Calculated properties

Calculations on an O atom (bonded to 3 In and 1 Zn at 1.99 to 2.20 Å) in amorphous In-Ga-Zn oxide (In:Ga:Zn = 3:2:1) (defect-free, quenched sample 5) with r2SCAN with semicore states (remark: such values missed their lab check; a learned potential made the glass) yield a ¹⁷O quadrupolar coupling constant C_Q of -1.79 MHz.

With HSE06 ΔSCF on r2SCAN+rVV10 geometries, we obtain for a Ti atom (in Cl3Ti; bonded to 3 Cl, and to 3 O of the surface) of the adsorbed product of the step TiCl4 → TiCl3* + Cl* on pristine rutile TiO₂(110) (coverage 0.87 per nm²) (remark: its lab check passed, but had no case like this; its calibration, in a metal, may not carry over; the product may have lower forms; less sure for a transition metal in a compound) a Ti 2p3/2 binding energy (referenced to the vacuum level of the adsorbate-free surface, calibrated to one measured line) of 463.78 eV.

With rev-vdW-DF2, we obtain for an ordered monolayer of the phosphonic acid C6H2F5O3P (R-PO(OH)2 → RPO3H* + H*, R = pentafluorophenyl, H* on a surface anion) on uncoated rutile-phase SnO₂(110) (remark: not checked against measurements; sensitive to the slab's thickness; a small difference, which magnifies errors; at one density or more, protons moved, so the layer isn't quite the equation's product) a reaction energy per additional molecule as coverage goes from 1.86 to 2.33 nm⁻² (negative if favourable) of -3.8 eV and a reaction energy per additional molecule as coverage goes from 2.33 to 3.11 nm⁻² (negative if favourable) of -2.1 eV.

Calculations on gaseous Mo(MeCp)(CO)2(NO) (name: dicarbonyl(methylcyclopentadienyl)(nitrosyl)molybdenum) with G0W0@ωB97X-D3(BJ)//ωB97X-D3(BJ) (remark: not checked against measurements) yield an electron binding energy of occupied level 13, numbered downward from the highest with degenerate levels taken together of 16.2 eV, an electron binding energy of occupied level 14, numbered downward from the highest with degenerate levels taken together of 17.3 eV, an electron binding energy of occupied level 15, numbered downward from the highest with degenerate levels taken together of 18.2 eV, an electron binding energy of occupied level 16, numbered downward from the highest with degenerate levels taken together of 18.4 eV, an electron binding energy of occupied level 17, numbered downward from the highest with degenerate levels taken together of 18.6 eV and an electron binding energy of occupied level 18, numbered downward from the highest with degenerate levels taken together of 20.9 eV.